Calculated properties

DFT-HSE06 predicts that V_{O}-F_{O} in orthorhombic hafnium oxide [Pca2_1] (charge-state-specific ground-state geometry) (remark: not checked against measurements) has a (−/0) CTL above the VBM of 5.29 eV, a pressure coefficient of ε(0/-1) − E_V of 11 meV/GPa and a pressure dependence of the (0/-1) level depth below E_C, d(E_C − E_T)/dP of -3 meV/GPa. HISS gives V_{C}-V_{C} in 4H-silicon carbide [P6_3mc] (on a hexagonal C lattice site and a quasi-cubic C lattice site, respectively, total spin moment 0 μB in the +2 charge state and 1 μB in the +1 charge state) (remark: this method missed its lab check) a (+/2+) CTL above the VBM of 1.60 eV and a (+/2+) CTL below the CBM of 2.08 eV.